Simulation summary

Formula; Space group; Functional; ΔEf [eV atom⁻¹]
Mn3NiN; I4/mcm; r2SCAN; -0.36
lutetium tin telluride (Lu2SnTe4); P4_122; r2SCAN+rVV10; -1.15
sodium cobalt ruthenium oxide (Na2CoRuO4); P2/m; r2SCAN+U; -1.53
BeB2C4; Cm; r2SCAN; -0.01